Computed values

amorphous InGaZnO4, O atom (bonded to 1 In and 2 Ga; to 1 In and 3 Ga without the defect; 2.06 Å from the defect) at an O vacancy holding two H (charge 0; as two H on metals; the missing O was bonded to 2 Ga and 1 Zn; nearest metals Ga at 1.9 Å, Zn at 2.1 Å, Ga at 2.5 Å, Ga at 3.1 Å and Zn at 3.4 Å); r2SCAN meta-GGA (remark: not checked against measurements; a learned potential made the glass; with the core hole its sign may differ); ΔE$_B$(O 1s, initial state) with respect to the pristine-film O average 0.14 eV; initial-state oxygen 1s core-electron binding energy minus that of the same atom without the defect 0.40 eV
gas-phase reaction SnH3(NEtMe) → SnH3 + NEtMe; r²SCAN-D4//PBE0-D3(BJ) (remark: not checked against measurements); bond dissociation enthalpy, ΔH_298 221.4 kJ mol⁻¹
cubic InP in No. 216, N_P at the (110) APB, after in-plane rigid-body translation from the ideal configuration, in the 0 charge state; PBEsol on r²SCAN geometries (remark: not checked against measurements; the reference site may not be converged); E$_{seg}$ at the site nearest the fault plane, negative for binding 0.068 eV; E$_{seg}$ at the most stable site near the fault, negative for binding -0.159 eV
low quartz (SiO$_2$), C$_{\mathrm{O}}$–N$_{\mathrm{O}}$ pair, C1 geometry, q = 0; HSE06 at r²SCAN's lattice; bond length r(C–N) in the defect centre 1.457 angstrom
polar orthorhombic (Pca21) ZrO$_2$ with Si on 6.25% of the cation sites, (001) layer under equibiaxial strain of -3%, one Zr$_{30}$Si$_2$O$_{64}$ special quasi-random cell, domain-wall-free switching through Pbcm with oxygen displaced across the cation layers; DFT (PBEsol) (remark: the same calculation in r2SCAN+rVV10 missed its lab check; real films switch at far lower fields); intrinsic switching field from the maximum slope of the energy path, forward 22.3 MV/cm; intrinsic E$_c$ from the steepest slope of the path (backward) 22.1 MV/cm
(Y, Ta) co-doped TiO$_2$ in the α-PbO$_2$ structure (1 Y and 1 Ta on Ti sites per 16 f.u.), lowest-energy config. found, stress σ = 0, s.g. P1; HSE06 on r²SCAN+rVV10 geometries (remark: not checked against measurements; the α-PbO2-type cell's phonons weren't tested); calculated electronic band gap 4.35 eV
gaseous TeMe(SiH3), name: methyl(silyl)tellurium; binary-encounter-Bethe (BEB) theory on Hartree-Fock orbitals with an ωB97M-V threshold (remark: not checked against measurements); electron-impact TICS at 10 eV 0.660 Å²; electron-impact TICS at 12 eV 1.66 Å²; electron-impact TICS at 15 eV 3.53 Å²; electron-impact TICS at 20 eV 6.60 Å²; electron-impact TICS at 30 eV 10.5 Å²; electron-impact TICS at 50 eV 12.7 Å²
reaction Ti(N(CH3)2)3(Cp)* → Ti(cyclo[CCHCHCHCH])(N(CH3)2)3* + H* on Al-terminated Al3Ti(110); rev-vdW-DF2 (remark: this method missed its lab check); forward activation barrier from the adsorbed reactant 1.06 eV; apparent activation barrier, referenced to the gas-phase reactant -0.05 eV
Co-substituted m-phase ZrO$_2$ (P21/c) with a Co cation fraction of 9.38% and a compensating O-vacancy fraction of 4.69%, zero external stress, random alloy modelled by one Zr$_{29}$Co$_3$O$_{61}$ SQS; r²SCAN+rVV10 (remark: not checked against measurements); mean optical dielectric constant 4.82
polar orthorhombic (Pca21) Hf$_{0.5}$Zr$_{0.5}$O$_2$ with Ca on 3.12% of the cation sites and compensating vacancies on 1.56% of the O sites, (001)-oriented film at 0% biaxial strain, single Zr$_{16}$Hf$_{15}$CaO$_{63}$ special quasirandom structure; DFT (PBEsol) (remark: not checked against measurements); average clamped static dielectric constant 24.3; through-thickness static dielectric constant at fixed strain 25.6; mean optical dielectric constant 5.26; long-axis (a) static dielectric constant, strain-clamped 21.2; ε$_{22}$(0), electronic plus ionic, at fixed strain 26.1; static dielectric constant along the polar c axis at fixed strain 25.6
zinc-blende GaSb, Co$_{\mathrm{Ga}}$; HSE06 hybrid DFT (remark: this method missed its lab check); most positive thermodynamically stable charge state 0.00 e; q$_{min}$ (lowest stable charge state) -1 e
bare a-Al$_2$O$_3$, surface Al atom (bonded to 4 O, and to Cl of the adsorbate; 1.0 Å below the adsorbate-free surface's top heavy atom) beside reacted HfCl4 (split into Cl3Hf (on Al and O) and Cl (on Al)), surface coverage 0.90 nm⁻²; HSE06 ΔSCF on r²SCAN+rVV10 geometries (remark: its lab check passed, but had no case like this; one small patch, and a learned potential made the glass; its calibration, in a metal, may not carry over; other products may be lower); Al 2p3/2 core-level binding energy (CLBE, from the surface's pre-adsorption vacuum level, aligned to one measured peak) 80.32 eV
free-standing (201) slab of antipolar orthorhombic (Pbca) HfO$_2$ with 5 cation layers, indexing cell: 10.0 × 5.2 × 5.0 Å, adsorbates: none; r²SCAN+rVV10 (remark: not checked against measurements; it may have no barrier to the lower form; only metastable); mean d(M–O_2c) on the higher-E$_{vac}$ face 2.00 angstrom; mean QTAIM charge of O coordinated by 2 cations at the surface with the higher vacuum level -1.26 e; mean d(M–O_3c) on the higher-E$_{vac}$ face 2.11 angstrom; mean QTAIM charge of O coordinated by 3 cations at the surface with the higher vacuum level -1.30 e
clean Ge(001)-2×1, reaction SiH3CH3(g) → SiH2CH3* + H* (dissociative adsorption; SiH2CH3 goes to the Ge atom and H to the B atom) at the two atoms of one dimer (bare Ge and bare B), 2.56 nm² cell; r²SCAN+rVV10; zero-point energy correction to the reaction energy from the separated reactants to the product 0.07 eV
gaseous GaMe2Br, name: bromodimethylgallium; ωB97M-V//ωB97X-D3(BJ); Br 4p AO contribution to the ionized MO (vertical ionization) 62 %; C 2p AO contribution to the ionized MO (vertical ionization) 31 %; hole-orbital RMS radius (vertical ionisation) 2.1 angstrom
the reaction AlH(iPr-amd)* → Al(iPr-amd)* + H* on Al/Co-terminated CoAl(110), iPr-amd: N,N'-diisopropylacetamidinate; harmonic transition-state theory on RPBE//rev-vdW-DF2 (remark: the program warned about an electronic state); log10(k$_f$/s⁻¹) at 200 °C 13.0; log10(k$_f$/s⁻¹) at 300 °C 13.1; log10(k$_f$/s⁻¹) at 400 °C 13.1; lg(k$_{rev}$/s⁻¹) at 300 °C, site-normalised, unit coverages 12.2